Simulation summary

[GW (G₀W₀@PBE)] trigonal YScGaN3 in P3m1, lattice fixed to that of YScInN3: calculated band gap = 1.7 eV
[GGA-PBEsol] tetragonal ordered CaZr0.5Ti0.5O3 in I4/m, lattice fixed to that of Sr2ZrTiO6: calculated smallest direct gap = 2.827 eV
[GGA-PBEsol] ZrNiSi2 in Pmc21, +1.5% biaxial strain in the (100) plane, other dimensions held: density of states within about 0.2 eV of the Fermi level = 0.573 states/eV per atom, energy relative to the unstrained cell = 7.793 meV/atom, mean in-plane stress, positive in tension = 5.537 GPa
[SevenNet-l3i5 (machine-learned potential)] cubic ordered K0.5Na0.5ZnF3 in Fm-3m, uniaxially strained by +1.5% along [001]: volume = 14 Å³/atom
[r²SCAN] cubic Sn3Sb4 in Fd-3m, at p = 3 GPa (remark: doubtful: it includes the strain energy of another functional's geometry): enthalpy relative to the P63/m structure = 41.74 meV/atom
[HSE06] monoclinic TaVO5 in P2/m: calculated band gap = 2.1 eV
[SevenNet-0 (machine-learned potential)] tetragonal KSrHfBiO6 in P4/nmm: highest zone-centre vibration of the computed cell = 766.3 cm⁻¹, energy relative to the F-43m order = 24.55 meV/atom
[GGA-PBEsol] hexagonal ordered CdS0.5Se0.5 in P6_3mc: volume = 26 Å³/atom
[GGA-PBEsol] orthorhombic ordered Ta0.25Nb0.75O2 in Cmmm, uniaxially strained by -1% along [001]: lattice constant a = 6.981 Å, lattice constant b = 6.988 Å, lattice constant c = 5.716 Å, density = 6.999 g/cm³, mean transverse strain = 0.312 %
[revPBE] hexagonal MgY2Te4 in P-6m2, (0001) biaxial strain, ε = -1%: volume = 41 Å³/atom
[PET-OMat-S (machine-learned potential)] rhombohedral ordered Mg0.2Cd0.2Zn0.6Se in R3m: volume = 26 Å³/atom
[PET-OMat-S (machine-learned potential)] tetragonal Ir2GeSi2 in I4/mmm, (001) biaxial strain, ε = +2.25%: energy relative to the unstrained cell = 11.93 meV/atom, mean in-plane stress, positive in tension = 4.839 GPa